Computed values

Q: What does HSE06 on r²SCAN geometries give for a Ga atom (bonded to 4 O; 3.94 Å from the defect) at an O vacancy (charge +2; the missing O was bonded to 3 Ga; nearest metals Ga at 1.9 Å, Ga at 2.2 Å, Ga at 2.3 Å, Ga at 3.0 Å and Ga at 3.5 Å) in a-Ga-Zn-O (cation ratio Ga:Zn = 5:1) (remark: such values missed their lab check; a learned potential made the glass; the sign means little, as η is near 1)?
A: The quadrupole coupling C_Q of ⁷¹Ga is -17.2 MHz.